1. chalcopyrite SnCdAs2: PBEsol volume 28.0 Å³ per atom
2. Ga4TeSe3 [P3m1], +0.75% uniaxial strain along [11-20]: LDA volume 25.2 Å³ per atom